crystal; theory; remark; result
β-AlₓIn₁₋ₓGaO₃ (x = 0.5)/β-Al₀.₅In₀.₂₅Ga₁.₂₅O₃ heterojunction on a (010) β-Al₀.₂₅In₀.₂₅Ga₁.₅O₃ substrate; a dielectric-dependent hybrid + spin-orbit coupling; this method failed a lab check: barrier for holes; Ev(β-Al₀.₅In₀.₅GaO₃) - Ev(β-Al₀.₅In₀.₂₅Ga₁.₂₅O₃) 0.117 eV
MoB on β-Ga2O3(010); r2SCAN; -; areal energy density of the interface 2.52 J/m^2
YZn₁₂/Si(111) stack; r2SCAN with HSE06 band edges; this method failed its lab check; "barrier height ΦBn 0.46 eV; barrier height ΦBp 0.66 eV"
rhombohedral BiFeO₃(112̄0)/cubic CeO₂(110) stack; r2SCAN+rVV10; -; "work of separation W_sep 1.70 J/m^2; minimum distance across the interface d_min 2.19 Å; dipole-induced potential shift at the interface 0.07 eV"
Pm-3m SrTl(100) on Pnnm In4Te3(100); r2SCAN+rVV10; -; "minimum distance across the interface d_min 3.19 Å; dipole-induced potential shift at the interface -1.88 eV"
NiSb2 on c-BN(001); r2SCAN; -; areal energy density of the interface 5.05 J/m^2
cubic InAs(110)/cubic CsH(100) stack; r2SCAN+rVV10; -; "work of separation W_sep 0.46 J/m^2; minimum distance across the interface d_min 1.81 Å; dipole-induced potential shift at the interface 1.91 eV"
RhIn on Si(110); r2SCAN; -; areal energy density of the interface -0.17 J/m^2